Calculated properties

r²SCAN+U gives Li4Fe2Ti2O9 (Cmmm) an average volume per atom of 10 Å³ per atom.
r2SCAN meta-GGA predicts that rhombohedral Li₃Ru₅Si₂ (No. 166) has a magnetization M of 0.0 μB/atom.
r²SCAN+rVV10 predicts that stannite-type Cu₂CdGeTe₄ has a density ρ of 6.06 g/cm3, an energy above the lowest-energy combination of other phases of 11 meV/atom and an E_coh of 3.16 eV atom⁻¹. Experimentally, it has a density of 6.05 g/cm³ (tetragonal).
r²SCAN+D4 gives trigonal zirconium dichloride (No. 156) a ΔEf of -1.9 eV atom⁻¹. Experimentally, ZrCl2 (phase not stated) has a formation enthalpy of -502 kJ/mol, or -1.734 eV/atom (298.15 K).
r2SCAN meta-GGA gives monoclinic Cl₂·2H₂O (No. 14) a ΔEf of -0.8 eV atom⁻¹.
r2SCAN meta-GGA predicts that orthorhombic V₃Cr₂IrSi₂ (No. 25) has an average volume per atom of 13 Å³ per atom.
PBEsol, quasi-harmonic to first order predicts that monoclinic Li₂LuYO₄ (No. 11) has an orientationally averaged linear TEC α at T = 300 K (GGA-PBEsol) of 10.0 ppm/K, a DFT-PBEsol average linear TEC in the range 300–1000 K of 11.8 ppm/K, a Grüneisen γ (PBEsol, 300 K) of 1.36 and a PBEsol temperature derivative of pressure at constant volume at 300 K of 3.73 MPa/K.
HSE06 hybrid DFT gives Ac2ZrSeS4 (Pmc21) a calculated direct band gap of 0.96 eV.